{"compound": "Bi4CdGa4Se", "space_group": "R3m", "method": "DFT (PBEsol)", "cell volume per atom [A^3/atom]": 31.0}
{"compound": "Mo3Pt5", "space_group": "Cmmm", "method": "PBEsol+DMFT", "max. long-lived d moment (PM state) [μB]": 0.322, "highest instantaneous on-site magnetic moment of the d electrons [μB]": 1.823, "quasiparticle mass enhancement factor m*/mb": 1.150}